formula & case & method & remark & forward barrier from the adsorbed state [eV] & TS energy relative to isolated reactants [eV] & E$_{a}$ (reverse) [eV] \\
\hline
otherwise H-covered Si(001)-2×1 & reaction GeH3Cl(g) → GeH3* + Cl* (dissociative adsorption) at the two atoms of one dimer (bare Si and bare Si), 2.36 nm² cell & HSE06-D3(BJ)//r2SCAN+rVV10 & r2SCAN+rVV10 missed its lab check on barriers & 0.10 & -0.55 & 2.41 \\